Computed values

Task: estimate the DFT-HSE06 result for Sb substituting for As (site 4 of 4) in GaAl4PAs4 in P1 (1 in 12).
Answer: theoretical widest gap near the Fermi level 1.993 eV and theoretical gap between filled and empty levels 1.993 eV

Task: estimate the DD-r²SCANH result for a Hf substitutional on W in scheelite O4SrW in I41/a (12.5% Hf).
Answer: theoretical widest gap near the Fermi level 4.109 eV, theoretical gap between filled and empty levels 0.000 eV, net spin moment of the cell 2 μB and largest spin moment on one atom 0.476 μB